DFT results

[r²SCAN] tetragonal Sc4Ga5Al in P4/m: interband ε2 (3 eV) = 13, interband ε2 (5 eV) = 11
[r²SCAN] tetragonal Ba5Pd2Ag in I4/mcm: colour CIELAB (L*) = 77, colour CIELAB (a*) = 1, colour CIELAB (b*) = 15, colour CIELAB (C*) = 15
[r²SCAN] rhombohedral Fe6Si in R-3m: interband ε2 (0.5 eV) = 60, interband ε2 (0.75 eV) = 41, interband ε2 (1 eV) = 30, interband ε2 (1.25 eV) = 25, interband ε2 (1.5 eV) = 21, interband ε2 (2 eV) = 18
[r2SCAN+SOC] CuH in P63mc: valence spin splitting = 60 meV, conduction spin splitting = 0.00 meV
[r2SCAN+rVV10] orthorhombic La7BiS5 in Cmcm: field gradient Vzz (Bi) = -25.3 ×10²¹ V/m², field gradient's asymmetry (Bi) = 0.21, quadrupole coupling size (Bi) = 258 MHz, highest NQR line (Bi) = 42.9 MHz
[r²SCAN] tetragonal Ir5BeGa4 in P4/mmm: unscreened plasma energy of free electrons = 5.18 eV, least unscreened plasma energy over polarisations = 4.67 eV, lowest plasmon = 21.97 eV, sunlight absorbed by an opaque piece = 46 %, daylight through a 10 nm film = 29 %, width of hyperbolic range = 0.00 eV
[r²SCAN] orthorhombic Y3Cu in Pnma: calculated band gap = 0.00 eV
[r²SCAN] SrPtGa2Ge in Imm2: electrons per atom (filled shells, Pt 5d) = 9.1, band centre from the Fermi level (filled shells, Pt 5d) = -3.27 eV, electrons per atom (filled shells, Ga 4s) = 1.1, band centre from the Fermi level (filled shells, Ga 4s) = -6.92 eV, electrons per atom (filled shells, Ga 4p) = 2.3, band centre from the Fermi level (filled shells, Ga 4p) = -3.60 eV
[r²SCAN] YSc2Pd4In in R-3m: electrons per atom (filled shells, In 5s) = 1.2, band centre from the Fermi level (filled shells, In 5s) = -6.21 eV, electrons per atom (filled shells, In 5p) = 2.5, band centre from the Fermi level (filled shells, In 5p) = -2.89 eV
[r²SCAN] orthorhombic CsLiLa2O4 in Cmcm: energy above hull = 0.0 meV/atom, cohesive energy = 5.61 eV/atom, density = 5.62 g/cm³
[r²SCAN] rhombohedral Mg4Zn3Ga in R-3m: electrons per atom (filled shells, Zn 3d) = 10, band centre from the Fermi level (filled shells, Zn 3d) = -7.72 eV, electrons per atom (filled shells, Ga 4s) = 1.7, band centre from the Fermi level (filled shells, Ga 4s) = -6.44 eV, electrons per atom (filled shells, Ga 4p) = 3.6, band centre from the Fermi level (filled shells, Ga 4p) = -2.94 eV
[r²SCAN] hexagonal Y3AgAl3Sn2 in P-62m: resistivity times mean free path along worst axis = 30.8 ×10⁻¹⁶ Ω m²
[r2SCAN+U shifted to the HSE06 gap] rhombohedral UPuCl6 in R-3: refractive index at long wavelengths = 1.89, electronic permittivity = 3.58, refractive index at 589 nm = 1.53, birefringence at long wavelengths = 0.078, birefringence at 589 nm = 0.229, onset of direct absorption at 1 per μm = 1.70 eV
[r²SCAN] VMnSi4 in C2/m: resistivity times mean free path along worst axis = 28.0 ×10⁻¹⁶ Ω m², spin polarisation of current = 14 %
[r2SCAN+rVV10] monoclinic C4H7N3O6 in P21/c: mean Bader basin volume (C) = 6.5 Å³, mean Bader basin volume (H) = 4.8 Å³, mean Bader basin volume (O) = 16.0 Å³, mean Bader basin volume (N) = 10.0 Å³
[r²SCAN] K2Na(O2)2 in Ibam: net moment = 0.14 μB/atom
[r²SCAN] orthorhombic Y2Cu2Ag in Cmmm: absorption of a small sphere in water (400 to 700 nm) = 29 μm²/μm³, absorption of a small sphere in water (700 to 1350 nm) = 4.6 μm²/μm³
[r²SCAN] cubic ScRh2Ga in Fm-3m: states at the Fermi level = 0.13 per eV per atom
[r²SCAN] monoclinic NaLiTl2F8 in P2/m: mean Bader charge (Na) = 0.91 e, mean Bader charge (Li) = 0.93 e, mean Bader charge (Tl) = 1.97 e, mean Bader charge (F) = -0.72 e
[r2SCAN+rVV10] monoclinic La6BiAs2S3 in C2/m: plasma frequency = 3.22 eV, rms Fermi velocity = 5.31 ×10⁵ m/s, resistivity times mean free path = 26.5 ×10⁻¹⁶ Ω m², lowest plasma frequency = 2.90 eV, highest plasma frequency = 3.63 eV, resistivity times mean free path along best axis = 22.0 ×10⁻¹⁶ Ω m²
[r²SCAN] tetragonal Sr2Zn4In3Ge in P-4m2: volume = 23.1 Å³/atom
[r²SCAN] ScHfBi in I4/mmm: wavelength (dip in reflectance) = 530 nm, reflectance (dip in reflectance) = 35 %
[r²SCAN] orthorhombic Zr4Ga2Al9Si in Pmmm: absorption of a small sphere in water (400 to 700 nm) = 10 μm²/μm³, absorption of a small sphere in water (700 to 1350 nm) = 4.5 μm²/μm³
[r²SCAN] hexagonal CoGa2Al6 in P-62m: width of hyperbolic range = 0.00 eV, mean interband ε2 from 800 to 2500 nm = 30